DFT results

We ran PBEsol+D3 on LaAgOSe (P4/nmm, no. 129) (uniaxial [001] strain of -1%) and found that its applied uniaxial stress (σ > 0 for tension) is -0.727 GPa.

We ran r2SCAN meta-GGA on Bi₂S₂Se (Immm, no. 71) and found that its average electron effective mass is 0.18 mₑ.

When Mg4TaNbN6 (Cm) is calculated with PET-MAD-S 1.6 (machine-learned potential) (remark: doubtful: the cell and its end members may not have kept one structure), the ΔH_mix relative to Mg₂TaN₃ (Cmc21) and Mg₂NbN₃ (Cmc21) is 17.56 meV atom⁻¹.

We ran r2SCAN meta-GGA on TiRuGa (P-62m, no. 189) and found that its E_form is -0.62 eV/atom.

When zinc-blende aluminum phosphide ((110) in-plane biaxial strain of -1%) is calculated with GGA-PBEsol, the volume is 20.2 Å³ per atom.

When La₂STeH₂ (P-3m1, no. 164) is calculated with PET-OMat-S (machine-learned potential), the volume is 20.4 Å³ per atom.

When half-Heusler MgPtSb ((110) in-plane biaxial strain of -0.5%) is calculated with r2SCAN meta-GGA (remark: without LO-TO splitting), the maximum zone-center phonon frequency (no LO-TO splitting) is 244 cm⁻¹.

We ran r2SCAN meta-GGA on Ta₂CrRu (Fm-3m, no. 225) and found that its electronic DOS in a window of about ±0.2 eV centered on the Fermi energy is 0.252 states/eV per atom and its mean Fermi velocity ⟨vF⟩ is 4.869 10⁵ m/s.

We ran GAM on CZTSe (I-42m, no. 121) ((110) in-plane biaxial strain of +2%) and found that its lowest zone-centre optic mode frequency (negative when imaginary) is 51.20 cm⁻¹.

When Zn₅Se₃STe (Cm, no. 8) ((001) in-plane biaxial strain of -1%) is calculated with r2SCAN meta-GGA, the volume is 22.9 Å³ per atom.

Experiment gives Hf (P63/mmc) a resistivity of 35.5 μΩ cm (polycrystal, 293 K, arc-melted crystal bar, interpolated between measured temperatures). When alpha-hafnium is calculated with r2SCAN meta-GGA, the resistivity ρ at 300 K is 27.2 micro-ohm cm.

We ran r2SCAN+SOC on Y6C3Se2S (C2/m) and found that its volume is 19.8 Å³ per atom.